Within r2SCAN, Au6Si3Sr2 in P-62m, No. 189 is found to have a DOS at the Fermi level of 0.46 per eV per atom.
Ge9Y2 in Pmmn, No. 59 was studied in r2SCAN, where its DOS at the Fermi level equals 0.28 per eV per atom.
Within r2SCAN, BaNiNp2S4 in Cmcm, No. 63 is found to have a DOS at the Fermi level of 0.12 per eV per atom.
Within r2SCAN, Sc6SbS5 in C2/m is found to have a DOS at the Fermi level of 0.48 per eV per atom.
Within r2SCAN, CoNiS2Sb2 in P2_1, No. 4 is found to have a DOS at the Fermi level of 0.17 per eV per atom.
YRuIrP2 in I-4m2 was studied in r2SCAN, where its DOS at the Fermi level equals 0.32 per eV per atom.
Within r²SCAN+U+rVV10, Br4ClMnTl2 in P4/mmm, No. 123 is found to have a DOS at the Fermi level of 0.16 per eV per atom.
Within r2SCAN, VRh2Pt in Amm2 is found to have a DOS at the Fermi level of 0.76 per eV per atom.
NOTi6 in P-31c, No. 163 was studied in r2SCAN, where its DOS at the Fermi level equals 0.48 per eV per atom.
PSn3Y5 in P6_3/mcm, No. 193 was studied in r2SCAN, where its DOS at the Fermi level equals 0.19 per eV per atom.
Within r²SCAN+rVV10, Ba3ScTe5 in P63/mcm is found to have a DOS at the Fermi level of 0.15 per eV per atom.
Ag2Te3Y in C2/m, No. 12 was studied in r²SCAN+rVV10, where its DOS at the Fermi level equals 0.44 per eV per atom.
Within r²SCAN+rVV10, InSbSeSn in R3m, No. 160 is found to have a DOS at the Fermi level of 0.057 per eV per atom.
Within r2SCAN, Sc8Ge3SbTe4 in R-3m is found to have a DOS at the Fermi level of 0.20 per eV per atom.
Within r2SCAN, Ga4La3Pd4 in Immm, No. 71 is found to have a DOS at the Fermi level of 0.69 per eV per atom.
Within r2SCAN, CaRh6SiP3 in P-6m2 is found to have a DOS at the Fermi level of 0.45 per eV per atom.